r2SCAN gives Co2 Mn1 Ni2 Pt2 Ru1 in P4/mmm (biaxially strained by -1.2% in the (001) plane) a volume of 13 Å^3/atom.
PET-MAD-S 1.6 (machine-learned potential) predicts that ordered Sn0.375Si0.125Ge0.5 in P3m1 (biaxially strained by +1% in the (0001) plane) has a volume of 28 Å^3/atom.
rev-vdW-DF2 predicts that 1T-HfSe2 in P-3m1 has a volume of 25 Å^3/atom.
PBE predicts that Ag1 Co2 Ir1 in P4/mmm has a total magnetic moment per atom of 1.2 μ_B/atom.
PBEsol gives Cd5 Mg1 Se6 in P3m1 a volume of 28 Å^3/atom.
PBEsol predicts that Ba1 Ca1 Hf2 O6 in P4/mmm has a stiffness matrix element C33 of 365.3 GPa, a stiffness matrix element C44 of 66.94 GPa, a Hill-averaged Poisson ratio of 0.269, an isotropic aggregate VP of 6.318 km s⁻¹, an aggregate shear-wave velocity VS of 3.550 km s⁻¹ and a Debye temperature ΘD from the average sound velocity of 489.6 K.
WC gives Cd2 Mg1 Se4 Zn1 in I-4 (+2.4% biaxial strain in (001), no Poisson relaxation) an average electron effective mass of 0.09 m_e.
PET-MAD-S 1.6 (machine-learned potential) predicts that Ca1 I1 K2 N1 in P4/mmm has a stiffness matrix element C11 of 38.76 GPa, a stiffness matrix element C12 of 0.30 GPa, a stiffness matrix element C13 of 14.26 GPa, a stiffness matrix element C33 of 114.9 GPa and a stiffness matrix element C44 of 19.60 GPa.
LDA gives ordered SnS0.5Se1.5 in P3m1 a volume of 24 Å^3/atom.
PBE gives rhombohedral Sb in R-3m (+1.2% biaxial strain in the (0001) plane) (remark: doubtful: the k-mesh, or the interpolation on it, may be too coarse) a D(E) averaged from about 0.2 eV below to about 0.2 eV above EF of 0.080 states/eV per atom.
LDA gives AuLiGa in F-43m (on the lattice of AuZnGa) a stiffness matrix element C44 of 1.43 GPa, a Hill-averaged Poisson ratio of 0.486, an isotropic aggregate VP of 2.960 km s⁻¹, an aggregate shear-wave velocity VS of 0.487 km s⁻¹ and a Debye temperature ΘD from the average sound velocity of 63.49 K.
PBE+D3(BJ) predicts that Ga8 S3 Se3 Te2 in P3m1 has a heat of formation of -0.5 eV per atom.